Cs$_{2}$BrCl$_{5}$ (R-3m, No. 166) / evGW0 / computed E$_{g}$ 5.63 eV
face-centered cubic elemental tin, spin polarisation off / r²SCAN / computed E$_{g}$ 0.00 eV [measured: Sn (α (gray tin), Fd-3m): band gap = 0.0 eV (zero-gap)]
RaI$_{2}$ (radium diiodide) (Fm-3m, No. 225) / r2SCAN+rVV10 / computed E$_{g}$ 4.11 eV
HgCaK$_{2}$ (Pbcm, No. 57) / r2SCAN+rVV10 / computed E$_{g}$ 0.00 eV
Cd$_{2}$YSbO$_{6}$ (R3, No. 146) / HSE06 / computed E$_{g}$ 3.35 eV
InRbSBr$_{2}$ (Cmce, No. 64) / r2SCAN+rVV10 / computed E$_{g}$ 2.81 eV
PdCs$_{2}$Br$_{4}$Cl$_{2}$ (I4/mmm, No. 139) / HSE06 / computed E$_{g}$ 1.35 eV
Ca$_{4}$SmO(BO$_{3}$)$_{3}$ (calcium samarium oxyborate) (Cm, No. 8) / HSE06 (remark: 4f levels left out) / computed E$_{g}$ 6.16 eV